Computed values

monoclinic Ga₃AlN₂SbP (space group Cm, No. 8) by hybrid DFT (HSE06) (remark: doubtful: the cell and its end members may not have kept one structure) -> energy of mixing from Ga3AlN2P2 and Ga3AlN2Sb2 in the Cmm2 structure 94.73 meV/atom